formula	space group	functional	electron effective mass m* [m_0]
C$_{16}$H$_{18}$ClN$_{3}$O$_{2}$	P$\bar{1}$	r²SCAN+rVV10	33.00
Gd1 H1 S2	P2$_{1}$/m	r2SCAN meta-GGA	1.50
LiTiI$_{4}$ (lithium titanium iodide)	P2/m	r²SCAN+U+rVV10	8.20
CaAuF$_{6}$ (calcium gold fluoride)	P$\bar{1}$	r2SCAN meta-GGA	10.00
Ge1 O6 Os1 Sr1	C2	r2SCAN meta-GGA	32.00
Cs$_{3}$Sm$_{2}$TbS$_{6}$ (cesium samarium terbium sulfide)	C2/m	r²SCAN+rVV10	0.49
Se2IBr	C2/c	r²SCAN+rVV10	0.25
Cs$_{3}$Tb$_{2}$DyS$_{6}$ (cesium terbium dysprosium sulfide)	C2/m	r²SCAN+rVV10	0.47
O1 Te2 Y2	Ibam	r²SCAN+rVV10	0.38
PbReO4Cl	Pmn21	r2SCAN meta-GGA	4.60
FeU2Se5	C2/c	r2SCAN meta-GGA	11.00
ordered Hg$_{0.5}$Cd$_{0.5}$Se	I$\bar{4}$2d	r²SCAN+rVV10	0.03
Ba2HfTiN4	P4mm	r2SCAN meta-GGA	0.36
GaTaF6	Fm-3m	r2SCAN meta-GGA	9.80
Au1 Ge1 O8 P2	C2/m	r2SCAN meta-GGA	4.50
Pu4PCl5	C2/m	r²SCAN+rVV10	8.00